DFT results

We ran r²SCAN+rVV10 on rhombohedral W₄C₃ (R3̄m) and found that its density of states within about 0.2 eV of the Fermi level is 0.443 states/eV per atom. We ran HSE06 on the (11-20) surface of HfZr2NbN4 (R-3m) (6.4 Å film) and found that its density of states within about 0.2 eV of the Fermi level is 0.290 states/eV per atom. We ran r2SCAN on a (101̄0)-oriented trigonal Sc₂Pt₃Sn surface (P3̄m1) (11.9 Å thick layer) and found that its density of states within about 0.2 eV of the Fermi level is 0.444 states/eV per atom. We ran r2SCAN on a (110)-oriented cubic CoNiCuAl surface (F4̄3m) (6.0 Å thick layer) and found that its density of states within about 0.2 eV of the Fermi level is 0.485 states/eV per atom, its spin polarisation near the Fermi level is -15.78 % and its largest spin moment on one atom is 1.584 μB. We ran HSE06 on a (001)-oriented cubic CaInF₆ surface (Fm3̄m) (4.3 Å thick layer) and found that its density of states within about 0.2 eV of the Fermi level is 0.678 states/eV per atom. When a (100)-oriented tetragonal LaAg₂Zn₂ surface (I4/mmm) (6.4 Å thick layer) is calculated with HSE12s, the density of states within about 0.2 eV of the Fermi level is 0.614 states/eV per atom. When a (100)-oriented tetragonal Nb₂TiMoC₄ surface (I4̄m2) (8.8 Å thick layer) is calculated with PBEsol, the density of states within about 0.2 eV of the Fermi level is 0.463 states/eV per atom. We ran PBEsol on a (110)-oriented tetragonal MoNi₂Zn surface (P4/mmm) (5.6 Å thick layer) (remark: doubtful) and found that its density of states within about 0.2 eV of the Fermi level is 0.879 states/eV per atom. We ran HSE06 on a (0001)-oriented hexagonal TaZn₃ surface (P6₃/mmc) (11.1 Å thick layer) and found that its density of states within about 0.2 eV of the Fermi level is 0.321 states/eV per atom. When a (010)-oriented monoclinic Hf₂TiC₂ surface (C2/m) (9.2 Å thick layer) is calculated with HSE06, the density of states within about 0.2 eV of the Fermi level is 0.228 states/eV per atom. When a (112̄0)-oriented hexagonal NiCu₃ surface (P6̄m2) (6.2 Å thick layer) is calculated with PBEsol, the density of states within about 0.2 eV of the Fermi level is 0.674 states/eV per atom, the spin polarisation near the Fermi level is -25.47 % and the largest spin moment on one atom is 0.355 μB. When a (100)-oriented tetragonal TaNb₇ surface (I4/mmm) (6.9 Å thick layer) is calculated with r2SCAN (remark: doubtful), the density of states within about 0.2 eV of the Fermi level is 1.188 states/eV per atom. When a (101̄0)-oriented hexagonal MgPdGa surface (P6̄2m) (14.9 Å thick layer) is calculated with r²SCAN+SOC, the density of states within about 0.2 eV of the Fermi level is 0.328 states/eV per atom. When a (010)-oriented monoclinic Ba₂Zn₂Al surface (C2/m) (7.4 Å thick layer) is calculated with PBEsol (remark: doubtful), the density of states within about 0.2 eV of the Fermi level is 0.760 states/eV per atom. We ran LDA on a (112̄0)-oriented rhombohedral PdAu₂ surface (R3̄m) (8.5 Å thick layer) and found that its density of states within about 0.2 eV of the Fermi level is 0.519 states/eV per atom. We ran PBEsol on monoclinic In₆Ga₂Bi (C2/m) (remark: doubtful) and found that its density of states within about 0.2 eV of the Fermi level is 0.433 states/eV per atom. We ran r2SCAN on a (101)-oriented tetragonal Ca₄PtAu surface (P4/mmm) (12.1 Å thick layer) and found that its density of states within about 0.2 eV of the Fermi level is 0.332 states/eV per atom. We ran r²SCAN+SOC on a (112̄0)-oriented trigonal SrLaCu₂Sb₂ surface (P3̄m1) (4.4 Å thick layer) and found that its density of states within about 0.2 eV of the Fermi level is 0.652 states/eV per atom. When orthorhombic NbPtPd₄ (Cmmm) is calculated with r2SCAN, the density of states within about 0.2 eV of the Fermi level is 0.653 states/eV per atom. When the (110) surface of V3Cr5 (P4/mmm) (6.1 Å film) is calculated with PBEsol, the density of states within about 0.2 eV of the Fermi level is 1.283 states/eV per atom. When a (100)-oriented film of SrCo₂Ga₂ (roughly 10 angstroms thick) is calculated with BEEF-vdW, the density of states within about 0.2 eV of the Fermi level is 0.734 states/eV per atom, the spin polarisation near the Fermi level is -27.11 % and the largest spin moment on one atom is 1.147 μB. We ran HISS on orthorhombic Ga₅Ge (Cmmm) and found that its density of states within about 0.2 eV of the Fermi level is 0.308 states/eV per atom. We ran r²SCAN+SOC on trigonal YScAu₂Ga₂ (P3̄m1) and found that its density of states within about 0.2 eV of the Fermi level is 0.340 states/eV per atom. When a (001)-oriented film of Pb₂RuBiO₆ (thickness: approx. 8 Å, indexing: ordered cell, substitution: Sn for outermost Pb) is calculated with LDA, the density of states within about 0.2 eV of the Fermi level is 0.443 states/eV per atom, the spin polarisation near the Fermi level is 16.75 % and the largest spin moment on one atom is 1.263 μB. We ran HSEsol on the (110) surface of Nb2Mo2CN3 (P2/m) (5.1 Å film) and found that its density of states within about 0.2 eV of the Fermi level is 0.423 states/eV per atom. When orthorhombic ErNiC₂ (Amm2) is calculated with HSE06, the density of states within about 0.2 eV of the Fermi level is 0.170 states/eV per atom, the spin polarisation near the Fermi level is 2.80 % and the largest spin moment on one atom is 3.003 μB. When tetragonal CrPd₄Au₄ (I4/mmm) is calculated with BEEF-vdW (remark: not the ground state), the density of states within about 0.2 eV of the Fermi level is 0.636 states/eV per atom, the spin polarisation near the Fermi level is 44.34 % and the largest spin moment on one atom is 3.423 μB. When a (100)-oriented tetragonal TaCoNi surface (I4mm) (6.2 Å thick layer) is calculated with LDA, the density of states within about 0.2 eV of the Fermi level is 0.992 states/eV per atom, the spin polarisation near the Fermi level is -16.29 % and the largest spin moment on one atom is 0.558 μB. When an ultrathin sheet of monoclinic Hf₂ZrTaS₈ (C2/m) (1 monolayer) is calculated with HISS+SOC, the density of states within about 0.2 eV of the Fermi level is 0.354 states/eV per atom. We ran PBEsol on a (100)-oriented tetragonal HfNi₂Si₂ surface (I4/mmm) (5.6 Å thick layer) and found that its density of states within about 0.2 eV of the Fermi level is 0.765 states/eV per atom. We ran HSE06 on a (110)-oriented tetragonal TaPd surface (P4/mmm) (9.8 Å thick layer) and found that its density of states within about 0.2 eV of the Fermi level is 0.733 states/eV per atom. We ran TASK on a (100)-oriented tetragonal CaLa₂Pt₂ surface (P4/mbm) (11.9 Å thick layer) and found that its density of states within about 0.2 eV of the Fermi level is 0.765 states/eV per atom.